- non-crystalline InGaZnO4 formed by cooling at 270 kelvin per picosecond, Zn atom (bonded to 5 O; 3.68 Å from the defect) at interstitial H (charge +1; as a hydroxyl; nearest metals Zn at 2.5 Å, Zn at 2.5 Å, In at 2.7 Å, Ga at 3.0 Å and Ga at 3.0 Å): DFT-r2SCAN (remark: such values missed their lab check; a learned potential made the glass) C_Q (e²qQ/h) of ⁶⁷Zn 21.2 MHz, quadrupole asymmetry parameter η 0.84
- amorphous phase of In-Ga-Zn-O with 1:1:2 cation stoichiometry, Zn atom (neighbours O at 1.87, 1.89 and 1.90 Å; nearest metal Zn at 2.70 Å; 2.41 Å from the defect) at an O vacancy (charge +2; the missing O was bonded to 1 In, 1 Ga and 2 Zn; nearest metals Zn at 2.4 Å, In at 2.4 Å, Zn at 2.6 Å, Ga at 2.8 Å and Ga at 3.6 Å): DFT-r2SCAN (remark: such values missed their lab check; a learned potential made the glass; includes a lasting rearrangement of the glass) C_Q (e²qQ/h) of ⁶⁷Zn 52.2 MHz, quadrupole asymmetry parameter η 0.26
- amorphous phase of In-Ga-Zn-O with 1:1:4 cation stoichiometry, Zn atom (bonded to 4 O at 1.94 to 2.09 Å) (the lower in coupling of 2 such), defect-free quenched configuration #3: DFT-r2SCAN (remark: such values missed their lab check; a learned potential made the glass) C_Q (e²qQ/h) of ⁶⁷Zn 17.5 MHz, quadrupole asymmetry parameter η 0.72
- amorphous In-Zn-O with In:Zn = 1:1, Zn atom (bonded to 4 O at 1.87 to 2.34 Å), defect-free quenched configuration #1: LAK on r²SCAN geometries (remark: such values missed their lab check; a learned potential made the glass) C_Q (e²qQ/h) of ⁶⁷Zn 47.8 MHz
- amorphous In-Zn-O with In:Zn = 1:3, Zn atom (bonded to 4 O at 1.87 to 2.05 Å), defect-free quenched configuration #3: DFT-r2SCAN (remark: such values missed their lab check; a learned potential made the glass) C_Q (e²qQ/h) of ⁶⁷Zn -27.1 MHz, quadrupole asymmetry parameter η 0.67
- amorphous In-Ga-Zn oxide (In:Ga:Zn = 2:1:3), Zn atom (bonded to 4 O; 3.91 Å from the defect) at an O vacancy (charge 0; the missing O was bonded to 1 In, 2 Ga and 1 Zn; nearest metals Ga at 1.5 Å, In at 1.9 Å, Zn at 2.0 Å, Ga at 2.4 Å and In at 3.2 Å): HSE06 on r²SCAN geometries (remark: such values missed their lab check; a learned potential made the glass) C_Q (e²qQ/h) of ⁶⁷Zn -31.1 MHz
- amorphous In-Zn oxide (In:Zn = 1:5), Zn atom (neighbours O at 1.98, 2.01 and 2.02 Å; H at 1.69 Å; nearest metal Zn at 2.79 Å; 1.68 Å from the defect) at an O vacancy holding one H (charge -1; as H on metal; the missing O was bonded to 4 Zn; nearest metals Zn at 1.8 Å, Zn at 1.9 Å, Zn at 2.1 Å, Zn at 2.7 Å and Zn at 3.1 Å): HSE06 on r²SCAN geometries (remark: such values missed their lab check; a learned potential made the glass; it may ionize in a larger cell; metals trap two of the electrons, and in HSE06 such forms are almost never as stable as charge +1) C_Q (e²qQ/h) of ⁶⁷Zn 14.1 MHz, quadrupole asymmetry parameter η 0.41
- amorphous phase of In-Ga-Zn-O with 1:3:2 cation stoichiometry, Zn atom (bonded to 4 O; 2.66 Å from the defect) at interstitial H (charge +1; as a hydroxyl; nearest metals Ga at 2.3 Å, Zn at 2.7 Å, In at 2.7 Å, Ga at 2.9 Å and In at 2.9 Å): LAK on r²SCAN geometries (remark: such values missed their lab check; a learned potential made the glass) C_Q (e²qQ/h) of ⁶⁷Zn -20.4 MHz